Computed values

Q: What does r2SCAN give for Rh₆PtSn (No. 12)?
A: The (ρλ)_max (worst transport axis) is 10.8 ×10⁻¹⁶ Ω m² and the degree of transport spin polarisation is 7 %.

Task: estimate the r2SCAN+rVV10 result for AuInSe₂ (No. 113).
Answer: enthalpy of formation -0.42 eV atom⁻¹

Q: What does HSE06 give for KNb(PO₄)₂ (No. 15)?
A: The theoretical smallest valence-to-conduction band separation at the same k-point is 4.37 eV and the theoretical Eg (with SOC) is 4.32 eV.

Q: What does r2SCAN+rVV10 give for AgRh₂Te₄ (No. 227)?
A: The compression modulus is 80 GPa.